## orthorhombic Ru2Si (Pnma), disorder due to antisite defects, degree of long-range order η = 0.74, 1 for perfect order, 0 for a random alloy
LDA on PBEsol geometries results
Fermi-level DOS per atom: 0.68 states/(eV atom)
total energy per atom referenced to the perfect lattice: 0.105 eV atom⁻¹

## RuAl (Pm-3m), free-standing 1.81 nm thick (111) film, 21 atomic layers, both faces Al-terminated
r2SCAN meta-GGA results
Fermi-level DOS per atom: 0.746 states/(eV atom)

## cubic CoSi2 (Fm-3m), random substitution of cobalt by silicon, c = 5.8/100 per lattice site, or 17% relative to Co sites only
r²SCAN on PBEsol geometries results
Fermi-level DOS per atom: 0.26 states/(eV atom)

## cubic Al (Fm-3m), isolated 1.15 nm thick (111) slab, 5 monolayers
RPBE on rescaled r²SCAN geometries results
Fermi-level DOS per atom: 0.442 states/(eV atom)

## TaSi2 (P6222), randomly placed Si vacancies, 5.8 per 100 lattice sites, or 9% of the Si sites
r²SCAN on PBEsol geometries results
Fermi-level DOS per atom: 0.31 states/(eV atom)

## cubic TaC (Fm-3m), randomly distributed C vacancies, c = 5.8/100 per lattice site, or 12% relative to C sites only
DFT (PBEsol) results
Fermi-level DOS per atom: 0.31 states/(eV atom)

## amorphous PdAl, melt-quenched
LDA on PBEsol geometries results
remark: a learned potential made the glass
DOS(EF): 0.30 states/(eV atom)
energy above the P213 crystal: 0.218 eV/atom

## tetragonal Al3Hf (I4/mmm), randomly distributed Hf vacancies, D0₂₂-type, defect concentration 25% on the hafnium sublattice, 6.2 per 100 sites overall
DFT (PBEsol) results
Fermi-level DOS per atom: 0.38 states/(eV atom)

## cubic Ir (Fm-3m), free-standing [100] NW (diameter 1.68 nm), 60-atom repeat unit
r2SCAN meta-GGA results
Fermi-level DOS per atom: 0.826 states/(eV atom)

## trigonal Pt2Al3 (P-3m1), disorder due to antisite defects, degree of long-range order η = 0.75, 1 for perfect order, 0 for a random alloy
LDA on PBEsol geometries results
Fermi-level DOS per atom: 0.24 states/(eV atom)
total energy per atom referenced to the perfect lattice: 0.200 eV atom⁻¹

## cubic Rh (Fm-3m), randomly located nitrogen interstitial defects (N_i), N_defects/N_sites = 5.8/100
r²SCAN on PBEsol geometries results
Fermi-level DOS per atom: 1.3 states/(eV atom)

## CoAl (Pm-3m), free-standing 0.45 nm diameter [100] nanowire, 4 atoms per repeat, as Al2Co2
RPBE on rescaled PBEsol geometries results
Fermi-level DOS per atom: 0.661 states/(eV atom)

## Mo3Si (Pm-3n), randomly placed Si atoms on Mo sites, 12.0 per 100 lattice sites, or 16% of the Mo sites
DFT (PBEsol) results
Fermi-level DOS per atom: 0.53 states/(eV atom)

## cubic Au (Fm-3m), isolated 0.71 nm thick (111) slab, 3 monolayers
PBEsol + non-self-consistent spin-orbit coupling on rescaled r²SCAN geometries results
Fermi-level DOS per atom: 0.346 states/(eV atom)

## tetragonal MoSi2 (I4/mmm), randomly located oxygen interstitial defects (O_i), N_defects/N_sites = 3.2/100
r²SCAN on PBEsol geometries results
Fermi-level DOS per atom: 0.074 states/(eV atom)

## cubic Co (Fm-3m), free-standing [110] NW (diameter 0.61 nm), 7-atom repeat unit
r²SCAN on rescaled PBEsol geometries results
remark: a lower magnetic state may have been missed
Fermi-level DOS per atom: 0.859 states/(eV atom)

## hexagonal Al3Ir (P63/mmc), disorder due to antisite defects, degree of long-range order η = 0.75, 1 for perfect order, 0 for a random alloy
LDA on PBEsol geometries results
remark: the perfect host distorts too; the lattice partly rebuilt itself on relaxing
Fermi-level DOS per atom: 0.25 states/(eV atom)
total energy per atom referenced to the perfect lattice: 0.125 eV atom⁻¹

## Ru (P63/mmc), free-standing 0.7 nm thick (10-10) film, 6 atomic layers, both faces Ru-terminated and cut 0.78 Å above the next layer
PBEsol on rescaled r²SCAN geometries results
remark: functionals differ widely on its moments
Fermi-level DOS per atom: 1.64 states/(eV atom)

## orthorhombic TiSi2 (Cmcm), randomly distributed Si vacancies, c = 3.0/100 per lattice site, or 5% relative to Si sites only
LDA on PBEsol geometries results
Fermi-level DOS per atom: 0.33 states/(eV atom)

## cubic PtAl (P213), free-standing [110] NW (diameter 1.5 nm), 84 atoms/cell, cell formula Al42Pt42
r2SCAN meta-GGA results
remark: magnetic here, unlike the bulk, perhaps spuriously; functionals differ widely on its moments
Fermi-level DOS per atom: 0.318 states/(eV atom)

## cubic Ta (Im-3m), free-standing [100] NW (diameter 1.32 nm), 25-atom repeat unit
PBEsol on rescaled r²SCAN geometries results
remark: functionals differ widely on its moments
Fermi-level DOS per atom: 1.46 states/(eV atom)

## tetragonal TaP (I41md), isolated 0.66 nm thick (100) slab, 4 monolayers
PBEsol + non-self-consistent spin-orbit coupling on rescaled r²SCAN geometries results
Fermi-level DOS per atom: 0.459 states/(eV atom)

## Rh65N35 (amorphous), melt-and-quench method
DFT (PBEsol) results
remark: some light atoms bonded to each other; partly a metal with trapped N2 molecules; not fully relaxed; a learned potential made the glass
DOS(EF): 0.77 states/(eV atom)

## trigonal Ta2N (P-3m1), random substitution of nitrogen by carbon, c = 3.0/100 per lattice site, or 9% relative to N sites only
DFT (PBEsol) results
Fermi-level DOS per atom: 0.38 states/(eV atom)